| Compound | Space group | Case | Functional | Phonon frequency below which 50% of the heat is carried [cm^-1] | Phonon frequency below which 90% of the heat is carried [cm^-1] |
|---|---|---|---|---|---|
| Sr3Ga4O9 | P-1 | at 600 K | DFT (r2SCAN) | 41 | 176 |
| ZrRhBi | F-43m | at 300 K | DFT (r2SCAN) | 54 | 97 |
| BaYAgSe$_{2}$S | Cmcm, no. 63 | T = 600 K | r2SCAN+rVV10 | 40 | 112 |
| K2PdF4 | C2/m | at 300 K | DFT (r2SCAN) | 46 | 142 |